DFT results

When MgPdAs (I4/mmm) is calculated with PBEsol, the magnetization M is 0.00 μB per atom.

We ran r2SCAN on Tl2La2Ag4ThTe8 (C2/m) and found that its magnetization M is 0.00 μB per atom.

When Sn₂O (R3̄m) is calculated with r2SCAN, the magnetization M is 0.00 μB per atom.

We ran r2SCAN on SmAc₃Be₄O₁₀ (P1) (remark: 4f moments left out) and found that its magnetization M is 0.00 μB per atom.

When Li₂Ti₃Pd₂AuIn₃ (P3m1) is calculated with HSEsol, the magnetization M is 0.00 μB per atom.

We ran r2SCAN on BaCaZnTe3 (Pnma) and found that its magnetization M is 0.00 μB per atom.

We ran r2SCAN on A15 niobium-germanium (Pm3̄n) (remark: the magnetic order is undecided) and found that its magnetization M is 0.13 μB per atom.

When CaZrSiF₂ (P3m1) is calculated with r2SCAN, the magnetization M is 0.00 μB per atom.

We ran r2SCAN on HgAl₂Sb₂Te (Imm2) and found that its magnetization M is 0.00 μB per atom.

When FeGa2Al (P42/mnm) is calculated with r2SCAN, the magnetization M is 0.00 μB per atom.

We ran r2SCAN on Sr₂GaIrAsO₃ (P4/nmm) and found that its magnetization M is 0.00 μB per atom.

When Sc₄Si₇ (Pmm2) is calculated with PBEsol, the magnetization M is 0.00 μB per atom.

When Al₃Ge (Pmma) is calculated with r2SCAN, the magnetization M is 0.00 μB per atom.

When HoAgS₂ (R3̄m) is calculated with r2SCAN+rVV10 (remark: 4f moments left out), the magnetization M is 0.00 μB per atom.

We ran r2SCAN+rVV10 on Ge8Se7S (P-1) and found that its magnetization M is 0.00 μB per atom.

We ran r2SCAN+U on CsTlCu₂O₂ (P4̄m2) and found that its magnetization M is 0.00 μB per atom.

We ran r2SCAN on Mg₂Pd (P6₂22) and found that its magnetization M is 0.00 μB per atom.

When Zr₃SnO (Cmcm) is calculated with r2SCAN, the magnetization M is 0.00 μB per atom.

When TiTa3 (R3m) is calculated with PBEsol, the magnetization M is 0.00 μB per atom.

We ran r2SCAN on Ti₂WZn (Fm3̄m) and found that its magnetization M is 0.00 μB per atom.

We ran vdW-DF-cx on TiTa₃S₈ (P3̄m1) and found that its magnetization M is 0.00 μB per atom.

We ran r2SCAN on TcRuB₄ (Pmmn) and found that its magnetization M is 0.00 μB per atom.

When Sr₄HgMn₂O₉ (P321) is calculated with r2SCAN+U, the magnetization M is 0.00 μB per atom.

We ran r2SCAN on BaHfS₃ (barium hafnium sulfide) (R3̄) and found that its magnetization M is 0.00 μB per atom.